1. Zr-doped Sr2TiO4 (Ruddlesden-Popper phase, 2 Ti replaced per 4 formula units), lowest arrangement found, stress-free, space group P21/c, the ideal Ruddlesden-Popper cell's axes a ≤ b: r2SCAN+rVV10 (remark: this method missed its lab check) soft-mode frequency along the a axis 137 cm^-1, polar soft-mode frequency ω_SM along b 137 cm^-1, soft-mode frequency along the c axis 201 cm^-1, fractional soft-mode contribution to ε_ion along a 0.23, soft-mode fraction of the ionic dielectric tensor component ε_ion,bb 0.23, relative contribution of the soft mode to the lattice dielectric constant along c 0.19
2. α-cristobalite SiO2(101) surface with 4.9 single silanol groups per nm², band of the rock of NH2 bonded to Hf (one mode per cell) at the reacting site after the step O-HfCl3* + NH3 → O-HfCl2(NH2)* + HCl (earlier: HfCl4 binds at O-H and loses Cl as HCl), supercell cross-section 1.6 nm²: r2SCAN+rVV10 (remark: such values missed their lab check in r2SCAN+rVV10; the product may have lower forms) band position (harmonic approximation) 608 cm^-1, harmonic frequency with H replaced by D 455 cm^-1